Relaxed structures from a DFT study of an adlayer of IrCp on Ir(100)

They can include metastable forms and reference structures, such as a clean host or a free molecule. Learned potentials proposed many of the starting structures, and made any amorphous part.

A slab (C50H50Ir135), relaxed in rev-vdW-DF2 with the first 75 atoms held:
235
Lattice="13.643 0 0 0 13.643 0 0 0 27.5" pbc="T T F"
Ir 0 0 6
Ir 2.729 0 6
Ir 5.457 0 6
Ir 8.186 0 6
Ir 10.914 0 6
Ir 0 2.729 6
Ir 2.729 2.729 6
Ir 5.457 2.729 6
Ir 8.186 2.729 6
Ir 10.914 2.729 6
Ir 0 5.457 6
Ir 2.729 5.457 6
Ir 5.457 5.457 6
Ir 8.186 5.457 6
Ir 10.914 5.457 6
Ir 0 8.186 6
Ir 2.729 8.186 6
Ir 5.457 8.186 6
Ir 8.186 8.186 6
Ir 10.914 8.186 6
Ir 0 10.914 6
Ir 2.729 10.914 6
Ir 5.457 10.914 6
Ir 8.186 10.914 6
Ir 10.914 10.914 6
Ir 1.364 1.364 7.929
Ir 4.093 1.364 7.929
Ir 6.822 1.364 7.929
Ir 9.55 1.364 7.929
Ir 12.279 1.364 7.929
Ir 1.364 4.093 7.929
Ir 4.093 4.093 7.929
Ir 6.822 4.093 7.929
Ir 9.55 4.093 7.929
Ir 12.279 4.093 7.929
Ir 1.364 6.822 7.929
Ir 4.093 6.822 7.929
Ir 6.822 6.822 7.929
Ir 9.55 6.822 7.929
Ir 12.279 6.822 7.929
Ir 1.364 9.55 7.929
Ir 4.093 9.55 7.929
Ir 6.822 9.55 7.929
Ir 9.55 9.55 7.929
Ir 12.279 9.55 7.929
Ir 1.364 12.279 7.929
Ir 4.093 12.279 7.929
Ir 6.822 12.279 7.929
Ir 9.55 12.279 7.929
Ir 12.279 12.279 7.929
Ir 0 0 9.859
Ir 2.729 0 9.859
Ir 5.457 0 9.859
Ir 8.186 0 9.859
Ir 10.914 0 9.859
Ir 0 2.729 9.859
Ir 2.729 2.729 9.859
Ir 5.457 2.729 9.859
Ir 8.186 2.729 9.859
Ir 10.914 2.729 9.859
Ir 0 5.457 9.859
Ir 2.729 5.457 9.859
Ir 5.457 5.457 9.859
Ir 8.186 5.457 9.859
Ir 10.914 5.457 9.859
Ir 0 8.186 9.859
Ir 2.729 8.186 9.859
Ir 5.457 8.186 9.859
Ir 8.186 8.186 9.859
Ir 10.914 8.186 9.859
Ir 0 10.914 9.859
Ir 2.729 10.914 9.859
Ir 5.457 10.914 9.859
Ir 8.186 10.914 9.859
Ir 10.914 10.914 9.859
Ir 1.364 1.368 11.808
Ir 4.102 1.356 11.803
Ir 6.807 1.356 11.783
Ir 9.544 1.362 11.818
Ir 12.288 1.369 11.765
Ir 1.381 4.106 11.786
Ir 4.083 4.097 11.811
Ir 6.827 4.089 11.8
Ir 9.537 4.086 11.779
Ir 12.283 4.101 11.823
Ir 1.367 6.813 11.841
Ir 4.108 6.825 11.783
Ir 6.824 6.82 11.798
Ir 9.561 6.816 11.802
Ir 12.267 6.815 11.782
Ir 1.353 9.541 11.779
Ir 9.551 9.55 11.802
Ir 12.288 9.543 11.801
Ir 4.094 9.554 11.814
Ir 6.838 9.557 11.778
Ir 1.369 12.277 11.799
Ir 4.081 12.272 11.782
Ir 6.821 12.281 11.824
Ir 9.561 12.285 11.77
Ir 12.271 12.277 11.798
Ir 13.636 10.921 13.649
Ir 13.64 13.636 13.648
Ir 2.726 0 13.653
Ir 5.481 0.005 13.715
Ir 2.724 2.734 13.651
Ir 5.451 2.734 13.656
Ir 8.213 2.731 13.711
Ir 10.906 2.736 13.729
Ir 13.618 2.716 13.665
Ir 5.463 5.441 13.662
Ir 8.186 5.465 13.654
Ir 10.946 5.463 13.71
Ir 0.037 8.188 13.718
Ir 2.717 8.199 13.736
Ir 5.451 8.194 13.687
Ir 8.194 8.179 13.654
Ir 10.918 8.189 13.656
Ir 2.755 10.92 13.705
Ir 5.459 10.918 13.747
Ir 8.169 10.91 13.691
Ir 10.916 10.911 13.654
Ir 10.886 13.631 13.689
Ir 8.181 0.003 13.758
Ir 0.013 5.438 13.772
Ir 2.701 5.431 13.765
Ir 12.233 1.25 15.408
Ir 9.547 4.208 15.447
Ir 4.134 6.784 15.396
Ir 6.842 9.437 15.434
Ir 9.556 12.154 15.443
Ir 6.803 1.508 15.463
Ir 1.331 3.877 15.543
Ir 12.286 6.941 15.456
Ir 1.354 9.688 15.455
Ir 4.087 12.388 15.456
H 1.141 12.206 16.236
H 1.284 1.18 16.308
H 4.011 1.202 16.299
H 6.622 4.028 16.339
H 9.373 6.69 16.351
H 6.887 6.936 16.439
H 12.087 9.409 16.374
H 9.608 9.652 16.441
H 12.277 12.45 16.431
H 9.996 0.353 16.606
H 4.142 4.521 16.609
H 11.762 5.286 16.583
H 4.583 8.503 16.593
H 7.303 11.199 16.591
H 8.974 2.594 16.701
H 12.578 2.729 16.745
H 1.991 6.196 16.72
H 0.836 8.052 16.707
H 3.55 10.844 16.706
H 6.307 13.397 16.674
C 1.195 2.147 16.794
C 1.273 11.301 16.837
C 4.093 0.317 16.932
C 6.736 3.12 16.936
C 9.526 5.774 16.925
C 0 2.933 16.972
C 6.779 7.877 16.979
C 12.228 8.494 16.955
C 5.579 8.696 17.041
C 9.496 10.59 16.985
C 8.292 11.403 17.046
C 12.177 13.373 17.003
C 10.971 0.542 17.089
C 10.8 5.094 17.105
C 4.112 5.476 17.135
C 7.979 2.392 17.15
C 2.951 6.362 17.208
C 13.501 7.825 17.177
C 2.55 10.682 17.163
C 5.332 13.237 17.172
C 2.26 2.891 17.404
H 3.289 2.571 17.455
C 0.344 4.107 17.712
C 0.385 10.919 17.907
H 12.972 11.149 17.935
C 5.889 2.778 18.044
C 1.714 4.036 18.035
H 13.304 4.893 18.005
C 3.246 0.038 18.063
C 12.977 0.079 18.139
C 8.72 5.387 18.053
C 11.388 8.104 18.055
C 7.594 8.283 18.084
C 10.304 10.993 18.098
H 2.223 0.378 18.183
H 4.877 3.136 18.195
H 7.684 5.668 18.195
H 10.348 8.385 18.165
C 5.704 9.525 18.201
C 8.414 12.237 18.204
C 11.078 1.31 18.293
C 4.912 5.77 18.288
H 8.573 7.877 18.313
H 11.277 10.582 18.341
C 7.859 1.719 18.407
C 10.754 4.429 18.366
C 3.081 7.104 18.416
C 13.414 7.157 18.435
H 0.32 13.323 18.354
H 5.854 5.29 18.53
C 2.425 10.11 18.46
H 4.986 10.278 18.496
C 5.217 12.629 18.457
H 7.692 12.986 18.498
H 10.352 2.04 18.627
H 2.258 4.737 18.658
H 11.568 3.861 18.807
H 2.353 7.823 18.768
C 6.924 9.262 18.83
C 9.63 11.973 18.839
C 12.291 1.017 18.921
H 8.627 1.108 18.865
C 6.585 1.955 18.935
C 9.481 4.605 18.928
H 0.574 6.599 18.908
C 1.098 10.238 18.895
H 5.987 12.041 18.946
C 12.122 7.325 18.954
H 3.226 9.636 19.015
C 3.946 12.899 18.983
C 4.263 6.733 19.07
H 7.332 9.792 19.69
H 10.034 12.502 19.701
H 6.177 1.517 19.845
H 12.68 1.499 19.819
H 9.117 4.148 19.847
H 0.676 9.814 19.805
H 11.733 6.869 19.863
H 3.546 12.508 19.918
H 4.644 7.157 19.998

A slab (C50H50Ir135), relaxed in rev-vdW-DF2 with the first 75 atoms held:
235
Lattice="13.643 0 0 0 13.643 0 0 0 27.5" pbc="T T F"
Ir 0 0 6
Ir 2.729 0 6
Ir 5.457 0 6
Ir 8.186 0 6
Ir 10.914 0 6
Ir 0 2.729 6
Ir 2.729 2.729 6
Ir 5.457 2.729 6
Ir 8.186 2.729 6
Ir 10.914 2.729 6
Ir 0 5.457 6
Ir 2.729 5.457 6
Ir 5.457 5.457 6
Ir 8.186 5.457 6
Ir 10.914 5.457 6
Ir 0 8.186 6
Ir 2.729 8.186 6
Ir 5.457 8.186 6
Ir 8.186 8.186 6
Ir 10.914 8.186 6
Ir 0 10.914 6
Ir 2.729 10.914 6
Ir 5.457 10.914 6
Ir 8.186 10.914 6
Ir 10.914 10.914 6
Ir 1.364 1.364 7.929
Ir 4.093 1.364 7.929
Ir 6.822 1.364 7.929
Ir 9.55 1.364 7.929
Ir 12.279 1.364 7.929
Ir 1.364 4.093 7.929
Ir 4.093 4.093 7.929
Ir 6.822 4.093 7.929
Ir 9.55 4.093 7.929
Ir 12.279 4.093 7.929
Ir 1.364 6.822 7.929
Ir 4.093 6.822 7.929
Ir 6.822 6.822 7.929
Ir 9.55 6.822 7.929
Ir 12.279 6.822 7.929
Ir 1.364 9.55 7.929
Ir 4.093 9.55 7.929
Ir 6.822 9.55 7.929
Ir 9.55 9.55 7.929
Ir 12.279 9.55 7.929
Ir 1.364 12.279 7.929
Ir 4.093 12.279 7.929
Ir 6.822 12.279 7.929
Ir 9.55 12.279 7.929
Ir 12.279 12.279 7.929
Ir 0 0 9.859
Ir 2.729 0 9.859
Ir 5.457 0 9.859
Ir 8.186 0 9.859
Ir 10.914 0 9.859
Ir 0 2.729 9.859
Ir 2.729 2.729 9.859
Ir 5.457 2.729 9.859
Ir 8.186 2.729 9.859
Ir 10.914 2.729 9.859
Ir 0 5.457 9.859
Ir 2.729 5.457 9.859
Ir 5.457 5.457 9.859
Ir 8.186 5.457 9.859
Ir 10.914 5.457 9.859
Ir 0 8.186 9.859
Ir 2.729 8.186 9.859
Ir 5.457 8.186 9.859
Ir 8.186 8.186 9.859
Ir 10.914 8.186 9.859
Ir 0 10.914 9.859
Ir 2.729 10.914 9.859
Ir 5.457 10.914 9.859
Ir 8.186 10.914 9.859
Ir 10.914 10.914 9.859
Ir 1.346 1.376 11.798
Ir 4.095 1.364 11.8
Ir 6.82 1.367 11.758
Ir 9.558 1.376 11.813
Ir 12.288 1.371 11.778
Ir 1.37 4.09 11.774
Ir 4.097 4.097 11.803
Ir 6.838 4.088 11.798
Ir 9.544 4.091 11.768
Ir 12.277 4.079 11.836
Ir 1.37 6.825 11.819
Ir 4.1 6.845 11.802
Ir 6.811 6.827 11.809
Ir 9.555 6.817 11.801
Ir 12.278 6.823 11.792
Ir 1.356 9.549 11.79
Ir 6.824 9.549 11.784
Ir 9.539 9.546 11.792
Ir 12.276 9.55 11.795
Ir 1.381 12.269 11.805
Ir 4.075 12.264 11.784
Ir 6.812 12.274 11.806
Ir 9.55 12.273 11.765
Ir 12.28 12.275 11.804
Ir 4.092 9.556 11.865
Ir 0.008 0.006 13.631
Ir 2.726 0 13.639
Ir 2.736 2.719 13.646
Ir 5.462 2.735 13.638
Ir 5.465 5.466 13.644
Ir 10.912 10.903 13.642
Ir 5.489 0.024 13.653
Ir 8.188 0.005 13.699
Ir 8.211 2.736 13.693
Ir 2.706 5.448 13.673
Ir 10.937 5.446 13.706
Ir 8.187 5.456 13.655
Ir 13.63 5.455 13.724
Ir 0.016 8.181 13.717
Ir 8.192 8.168 13.662
Ir 10.899 8.193 13.656
Ir 8.154 10.917 13.692
Ir 13.617 10.923 13.664
Ir 10.878 13.631 13.652
Ir 10.928 2.7 13.782
Ir 13.605 2.688 13.763
Ir 2.747 8.159 13.778
Ir 5.424 8.174 13.784
Ir 2.785 10.956 13.806
Ir 5.436 10.963 13.764
Ir 6.866 1.446 15.421
Ir 1.359 4.021 15.395
Ir 12.254 6.911 15.434
Ir 6.87 9.499 15.412
Ir 1.329 9.703 15.404
Ir 9.508 12.169 15.405
Ir 12.257 1.081 15.537
Ir 9.545 4.21 15.457
Ir 4.095 6.586 15.551
Ir 4.117 12.561 15.555
H 12.082 11.985 16.112
H 4.159 3.862 16.216
H 6.904 3.885 16.295
H 12.147 9.385 16.335
H 3.974 1.662 16.355
H 9.355 6.7 16.4
H 9.665 9.717 16.438
H 1.401 1.724 16.486
H 9.164 2.338 16.501
H 7.343 11.21 16.537
H 6.927 7.285 16.607
H 0.856 7.91 16.582
C 4.063 4.808 16.742
H 11.731 5.285 16.664
C 12.075 12.92 16.666
C 4.148 0.695 16.816
H 12.903 3.356 16.781
H 4.808 8.971 16.817
H 9.867 13.63 16.812
H 6.478 0.379 16.939
C 7.005 3.014 16.944
H 1.785 5.296 16.884
C 12.278 8.458 16.898
H 1.782 11.395 16.919
C 5.411 0.035 16.971
C 10.952 0.119 16.988
C 2.856 5.541 17.02
C 9.495 5.787 16.983
C 9.517 10.624 17.026
C 8.229 2.238 17.086
C 1.39 2.626 17.099
C 10.748 5.061 17.133
C 13.538 7.749 17.096
C 8.29 11.405 17.084
C 6.926 8.226 17.163
H 0.576 13.115 17.153
C 13.23 13.538 17.239
C 0.218 3.48 17.284
H 6.181 5.316 17.265
C 5.136 5.582 17.3
C 5.746 9.069 17.363
C 1.389 10.46 17.366
C 3.154 13.473 17.381
H 2.114 0.087 17.504
C 5.181 12.418 17.595
C 11.431 1.199 17.797
C 3.191 6.691 17.793
H 5.937 11.692 17.844
H 3.336 9.423 17.87
C 3.807 12.315 17.893
C 12.815 1.014 18.007
C 4.58 6.671 18.023
C 11.446 8.077 18.011
H 12.961 11.165 17.957
C 6.245 2.793 18.143
C 8.695 5.427 18.12
H 10.416 8.383 18.133
H 10.816 1.992 18.203
H 2.488 7.42 18.174
C 2.341 9.698 18.193
C 0.21 10.623 18.234
C 10.248 10.945 18.213
C 2.212 2.813 18.258
H 7.688 5.776 18.32
C 7.75 8.421 18.325
C 8.307 12.121 18.324
C 8.182 1.62 18.37
H 3.172 2.338 18.441
H 5.262 3.205 18.352
C 10.68 4.362 18.38
C 13.463 7.106 18.361
H 3.337 11.511 18.446
H 8.701 7.932 18.501
H 11.219 10.541 18.479
H 13.447 1.623 18.644
C 0.363 4.106 18.552
C 5.877 9.666 18.642
H 5.126 7.354 18.662
H 7.533 12.794 18.678
H 8.95 0.979 18.791
H 11.476 3.759 18.802
H 0.634 6.561 18.825
C 12.18 7.291 18.901
C 6.97 1.955 18.995
C 9.429 4.586 18.964
H 13.275 4.763 19.005
C 9.504 11.839 18.992
C 1.571 3.693 19.137
H 5.133 10.287 19.135
C 7.095 9.262 19.221
C 1.77 9.434 19.408
C 0.447 10.022 19.437
H 11.799 6.85 19.821
H 9.059 4.131 19.881
H 9.827 12.28 19.935
H 6.626 1.578 19.959
H 1.962 4.025 20.099
H 2.234 8.884 20.228
H 7.475 9.58 20.19
H 13.4 9.978 20.279

A slab (C50H50Ir135), relaxed in rev-vdW-DF2 with the first 75 atoms held:
235
Lattice="13.643 0 0 0 13.643 0 0 0 27.5" pbc="T T F"
Ir 0 0 6
Ir 2.729 0 6
Ir 5.457 0 6
Ir 8.186 0 6
Ir 10.914 0 6
Ir 0 2.729 6
Ir 2.729 2.729 6
Ir 5.457 2.729 6
Ir 8.186 2.729 6
Ir 10.914 2.729 6
Ir 0 5.457 6
Ir 2.729 5.457 6
Ir 5.457 5.457 6
Ir 8.186 5.457 6
Ir 10.914 5.457 6
Ir 0 8.186 6
Ir 2.729 8.186 6
Ir 5.457 8.186 6
Ir 8.186 8.186 6
Ir 10.914 8.186 6
Ir 0 10.914 6
Ir 2.729 10.914 6
Ir 5.457 10.914 6
Ir 8.186 10.914 6
Ir 10.914 10.914 6
Ir 1.364 1.364 7.929
Ir 4.093 1.364 7.929
Ir 6.822 1.364 7.929
Ir 9.55 1.364 7.929
Ir 12.279 1.364 7.929
Ir 1.364 4.093 7.929
Ir 4.093 4.093 7.929
Ir 6.822 4.093 7.929
Ir 9.55 4.093 7.929
Ir 12.279 4.093 7.929
Ir 1.364 6.822 7.929
Ir 4.093 6.822 7.929
Ir 6.822 6.822 7.929
Ir 9.55 6.822 7.929
Ir 12.279 6.822 7.929
Ir 1.364 9.55 7.929
Ir 4.093 9.55 7.929
Ir 6.822 9.55 7.929
Ir 9.55 9.55 7.929
Ir 12.279 9.55 7.929
Ir 1.364 12.279 7.929
Ir 4.093 12.279 7.929
Ir 6.822 12.279 7.929
Ir 9.55 12.279 7.929
Ir 12.279 12.279 7.929
Ir 0 0 9.859
Ir 2.729 0 9.859
Ir 5.457 0 9.859
Ir 8.186 0 9.859
Ir 10.914 0 9.859
Ir 0 2.729 9.859
Ir 2.729 2.729 9.859
Ir 5.457 2.729 9.859
Ir 8.186 2.729 9.859
Ir 10.914 2.729 9.859
Ir 0 5.457 9.859
Ir 2.729 5.457 9.859
Ir 5.457 5.457 9.859
Ir 8.186 5.457 9.859
Ir 10.914 5.457 9.859
Ir 0 8.186 9.859
Ir 2.729 8.186 9.859
Ir 5.457 8.186 9.859
Ir 8.186 8.186 9.859
Ir 10.914 8.186 9.859
Ir 0 10.914 9.859
Ir 2.729 10.914 9.859
Ir 5.457 10.914 9.859
Ir 8.186 10.914 9.859
Ir 10.914 10.914 9.859
Ir 6.814 1.349 11.815
Ir 1.374 1.368 11.814
Ir 4.086 1.358 11.8
Ir 9.545 1.366 11.775
Ir 12.274 1.366 11.812
Ir 1.355 4.098 11.803
Ir 4.088 4.087 11.808
Ir 6.829 4.094 11.788
Ir 9.56 4.104 11.828
Ir 12.286 4.088 11.768
Ir 1.359 6.817 11.764
Ir 4.095 6.819 11.801
Ir 6.832 6.825 11.814
Ir 9.542 6.808 11.782
Ir 12.275 6.819 11.816
Ir 1.365 9.542 11.809
Ir 9.557 9.547 11.809
Ir 4.094 9.554 11.774
Ir 6.813 9.555 11.806
Ir 12.285 9.56 11.777
Ir 1.36 12.272 11.787
Ir 4.094 12.287 11.831
Ir 6.819 12.27 11.759
Ir 9.54 12.281 11.801
Ir 12.271 12.285 11.808
Ir 2.726 5.459 13.645
Ir 8.193 8.18 13.643
Ir 8.18 10.917 13.647
Ir 10.9 0.004 13.658
Ir 13.616 0.024 13.659
Ir 2.729 2.716 13.668
Ir 5.473 2.723 13.681
Ir 8.208 2.678 13.713
Ir 10.905 2.729 13.703
Ir 13.637 2.741 13.664
Ir 5.425 5.478 13.658
Ir 13.641 5.45 13.688
Ir 0.009 8.165 13.741
Ir 2.722 8.173 13.683
Ir 5.459 8.195 13.661
Ir 10.942 8.191 13.661
Ir 0.007 10.89 13.714
Ir 2.759 10.863 13.731
Ir 5.457 10.91 13.696
Ir 10.9 10.918 13.655
Ir 8.164 13.611 13.689
Ir 2.764 0.02 13.755
Ir 8.264 5.505 13.771
Ir 10.926 5.473 13.762
Ir 5.452 13.637 13.763
Ir 6.84 4.194 15.319
Ir 1.342 12.348 15.341
Ir 12.254 9.631 15.436
Ir 9.555 1.291 15.469
Ir 12.295 4.038 15.468
Ir 1.386 6.736 15.457
Ir 4.114 9.449 15.482
Ir 6.835 12.195 15.481
Ir 4.111 1.5 15.553
Ir 9.605 7.032 15.556
H 3.837 6.503 16.06
H 11.869 1.393 16.194
H 1.026 3.909 16.202
H 6.5 9.501 16.221
H 9.315 11.941 16.166
H 7.757 0.775 16.321
H 13.004 6.348 16.348
H 12.427 12.165 16.337
H 10.15 3.827 16.432
H 2.127 8.892 16.425
H 9.099 9.713 16.408
H 4.722 11.851 16.354
H 4.383 4.149 16.523
H 0.872 10.385 16.591
H 6.56 2.414 16.683
H 7.921 5.349 16.723
H 2.441 13.489 16.746
C 3.097 6.886 16.784
C 8.539 12.338 16.838
C 11.103 1.795 16.888
C 4.403 3.138 16.921
C 0.289 4.342 16.901
C 9.358 8.759 16.858
C 5.72 9.852 16.917
C 8.407 0.176 17.031
C 5.534 2.245 16.998
C 10.924 3.293 17.023
C 0.112 5.835 17.001
C 2.942 8.373 16.996
C 5.415 11.322 17.045
C 12.449 11.274 16.969
C 10.683 8.262 17.086
H 11.656 8.79 17.096
C 13.543 10.317 17.092
H 0.152 1.09 17.302
C 7.125 4.775 17.273
C 8.45 7.739 17.304
H 7.373 7.782 17.254
C 1.573 12.98 17.263
C 3.284 2.43 17.471
H 5.578 6.407 17.493
C 5.107 1.033 17.611
H 2.281 2.822 17.569
C 10.59 6.96 17.663
H 5.758 0.191 17.807
C 0.618 0.28 17.857
C 9.224 6.668 17.861
C 3.743 1.172 17.957
C 6.129 5.597 17.962
H 11.426 6.336 17.955
H 8.426 3.124 18.107
C 3.097 6.303 18.089
C 11.202 1.295 18.227
C 11.663 11.14 18.153
H 2.713 11.295 18.243
C 8.43 11.775 18.158
C 7.632 3.841 18.287
C 0.302 3.868 18.252
H 3.26 5.246 18.294
C 5.761 9.352 18.264
C 8.183 0.379 18.421
C 10.884 3.537 18.429
H 8.85 5.802 18.395
C 13.632 6.113 18.397
C 2.838 8.537 18.419
C 13.376 9.658 18.356
H 8.533 10.716 18.391
C 5.222 11.549 18.439
H 10.759 11.706 18.366
C 1.974 12.08 18.353
H 11.443 0.262 18.47
H 3.162 0.46 18.534
H 0.48 2.836 18.552
H 6.031 8.339 18.556
H 0.411 8.904 18.744
H 13.378 7.086 18.81
H 7.924 1.329 18.882
H 10.649 4.494 18.89
H 2.615 9.475 18.921
H 4.848 12.464 18.89
C 12.239 10.169 18.99
C 11.058 2.34 19.14
C 0.113 4.933 19.136
C 2.936 7.298 19.057
C 8.207 12.787 19.089
C 5.447 10.368 19.16
C 0.46 13.594 19.176
C 6.028 5.161 19.258
C 6.966 4.074 19.46
C 1.306 12.454 19.485
H 13.458 0.458 19.893
H 11.834 9.831 19.944
H 5.364 5.568 20.02
H 2.87 7.134 20.134
H 11.07 2.246 20.226
H 0.053 4.853 20.222
H 5.364 10.261 20.242
H 8.04 12.643 20.157
H 7.114 3.541 20.399
H 1.381 11.979 20.463

A slab (C50H50Ir135), relaxed in rev-vdW-DF2 with the first 75 atoms held:
235
Lattice="13.643 0 0 0 13.643 0 0 0 27.5" pbc="T T F"
Ir 0 0 6
Ir 2.729 0 6
Ir 5.457 0 6
Ir 8.186 0 6
Ir 10.914 0 6
Ir 0 2.729 6
Ir 2.729 2.729 6
Ir 5.457 2.729 6
Ir 8.186 2.729 6
Ir 10.914 2.729 6
Ir 0 5.457 6
Ir 2.729 5.457 6
Ir 5.457 5.457 6
Ir 8.186 5.457 6
Ir 10.914 5.457 6
Ir 0 8.186 6
Ir 2.729 8.186 6
Ir 5.457 8.186 6
Ir 8.186 8.186 6
Ir 10.914 8.186 6
Ir 0 10.914 6
Ir 2.729 10.914 6
Ir 5.457 10.914 6
Ir 8.186 10.914 6
Ir 10.914 10.914 6
Ir 1.364 1.364 7.929
Ir 4.093 1.364 7.929
Ir 6.822 1.364 7.929
Ir 9.55 1.364 7.929
Ir 12.279 1.364 7.929
Ir 1.364 4.093 7.929
Ir 4.093 4.093 7.929
Ir 6.822 4.093 7.929
Ir 9.55 4.093 7.929
Ir 12.279 4.093 7.929
Ir 1.364 6.822 7.929
Ir 4.093 6.822 7.929
Ir 6.822 6.822 7.929
Ir 9.55 6.822 7.929
Ir 12.279 6.822 7.929
Ir 1.364 9.55 7.929
Ir 4.093 9.55 7.929
Ir 6.822 9.55 7.929
Ir 9.55 9.55 7.929
Ir 12.279 9.55 7.929
Ir 1.364 12.279 7.929
Ir 4.093 12.279 7.929
Ir 6.822 12.279 7.929
Ir 9.55 12.279 7.929
Ir 12.279 12.279 7.929
Ir 0 0 9.859
Ir 2.729 0 9.859
Ir 5.457 0 9.859
Ir 8.186 0 9.859
Ir 10.914 0 9.859
Ir 0 2.729 9.859
Ir 2.729 2.729 9.859
Ir 5.457 2.729 9.859
Ir 8.186 2.729 9.859
Ir 10.914 2.729 9.859
Ir 0 5.457 9.859
Ir 2.729 5.457 9.859
Ir 5.457 5.457 9.859
Ir 8.186 5.457 9.859
Ir 10.914 5.457 9.859
Ir 0 8.186 9.859
Ir 2.729 8.186 9.859
Ir 5.457 8.186 9.859
Ir 8.186 8.186 9.859
Ir 10.914 8.186 9.859
Ir 0 10.914 9.859
Ir 2.729 10.914 9.859
Ir 5.457 10.914 9.859
Ir 8.186 10.914 9.859
Ir 10.914 10.914 9.859
Ir 1.346 1.375 11.805
Ir 4.09 1.369 11.803
Ir 6.821 1.37 11.764
Ir 9.559 1.369 11.806
Ir 12.295 1.38 11.784
Ir 1.371 4.095 11.79
Ir 4.095 4.094 11.795
Ir 6.832 4.098 11.792
Ir 9.547 4.094 11.784
Ir 1.358 6.818 11.82
Ir 4.093 6.82 11.792
Ir 6.815 6.826 11.801
Ir 9.56 6.817 11.809
Ir 12.271 6.799 11.803
Ir 12.274 9.547 11.803
Ir 1.358 9.553 11.774
Ir 4.094 9.565 11.836
Ir 6.827 9.552 11.768
Ir 9.533 9.556 11.798
Ir 1.381 12.267 11.797
Ir 4.083 12.272 11.778
Ir 6.813 12.267 11.812
Ir 9.551 12.276 11.759
Ir 12.276 12.279 11.801
Ir 12.279 4.088 11.865
Ir 0 0.001 13.64
Ir 5.458 2.74 13.641
Ir 10.905 8.178 13.642
Ir 10.908 10.909 13.639
Ir 13.634 10.925 13.646
Ir 2.718 13.639 13.627
Ir 5.494 0.011 13.653
Ir 2.752 2.721 13.663
Ir 8.217 2.726 13.692
Ir 2.712 5.462 13.717
Ir 5.471 5.45 13.657
Ir 8.178 5.476 13.661
Ir 0.022 8.195 13.674
Ir 2.74 8.188 13.725
Ir 5.433 8.197 13.705
Ir 8.183 8.188 13.655
Ir 8.159 10.907 13.692
Ir 8.181 13.64 13.699
Ir 10.882 13.62 13.654
Ir 10.935 2.682 13.764
Ir 13.586 2.687 13.807
Ir 10.947 5.469 13.783
Ir 13.623 5.486 13.779
Ir 5.441 10.945 13.783
Ir 2.765 10.955 13.764
Ir 6.859 1.476 15.405
Ir 1.397 3.943 15.404
Ir 9.5 4.145 15.412
Ir 4.114 6.733 15.434
Ir 1.365 9.623 15.395
Ir 9.499 12.2 15.42
Ir 6.823 9.435 15.457
Ir 4.106 12.569 15.535
Ir 12.25 1.085 15.558
Ir 12.269 7.062 15.551
H 4.274 1.673 16.084
H 12.2 9.788 16.205
H 9.433 9.769 16.3
H 6.684 3.934 16.431
H 4.211 4.264 16.353
H 7.002 6.948 16.409
H 12.376 11.989 16.373
H 9.012 2.45 16.54
H 7.182 11.334 16.489
H 1.295 11.919 16.484
C 4.268 0.742 16.646
H 1.858 5.746 16.569
H 9.431 6.37 16.591
H 4.625 8.37 16.649
C 12.292 8.844 16.735
H 6.471 0.042 16.847
H 11.553 4.691 16.821
H 3.449 10.304 16.798
C 12.204 12.959 16.829
H 0.924 2.26 16.923
C 4.076 5.195 16.91
H 0.925 8.356 16.893
C 9.334 10.642 16.946
H 9.875 13.286 16.929
C 6.834 3.028 17.021
C 6.859 7.863 16.987
C 13.497 8.112 17.025
C 5.384 13.549 17.004
C 10.943 13.625 16.971
H 2.111 0.541 17.069
C 8.064 2.253 17.086
C 2.816 5.908 17.09
C 5.606 8.592 17.124
C 1.31 11.017 17.098
C 8.113 11.426 17.08
C 3.1 0.127 17.196
C 9.432 5.431 17.151
H 10.169 8.34 17.247
C 11.215 8.075 17.291
C 2.489 10.177 17.299
C 13.197 0.179 17.401
C 1.325 3.192 17.369
C 10.612 4.591 17.36
H 0.591 13.559 17.54
C 11.174 1.245 17.59
H 10.42 1.976 17.83
C 13.155 6.968 17.804
C 4.89 12.482 17.819
C 12.547 1.343 17.899
H 13.026 4.243 17.865
H 3.387 2.469 17.969
C 4.896 5.578 18.031
C 11.765 6.991 18.027
C 3.501 12.665 17.993
C 7.653 8.229 18.127
C 10.088 10.861 18.149
C 6.101 2.708 18.208
C 2.499 3.021 18.241
C 0.376 3.962 18.192
H 5.923 5.266 18.168
H 0.213 6.242 18.195
C 8.048 1.542 18.329
C 8.6 5.237 18.307
H 8.659 7.882 18.335
C 0.482 10.829 18.254
H 5.498 11.697 18.252
C 2.88 6.561 18.35
C 5.667 9.3 18.366
H 11.067 10.441 18.364
H 13.158 11.294 18.427
C 8.158 12.046 18.363
H 13.015 2.149 18.451
H 5.127 3.109 18.469
H 7.646 5.722 18.472
C 10.474 3.997 18.64
C 2.342 9.558 18.569
H 2.856 12.066 18.627
H 8.824 0.874 18.687
H 11.214 6.313 18.667
H 2.064 7.115 18.8
H 4.869 9.908 18.777
H 7.391 12.692 18.779
C 4.156 6.374 18.906
C 6.848 1.822 18.993
H 3.075 8.91 19.032
C 6.914 9.078 18.96
C 9.364 11.705 18.996
H 11.216 3.378 19.139
C 1.125 9.963 19.143
C 9.251 4.4 19.21
C 2.263 3.625 19.442
C 0.944 4.223 19.409
H 4.528 6.819 19.827
H 6.524 1.384 19.937
H 7.278 9.539 19.876
H 9.704 12.081 19.961
H 0.732 9.632 20.104
H 8.864 4.082 20.176
H 0.483 4.777 20.227
H 2.95 3.664 20.287
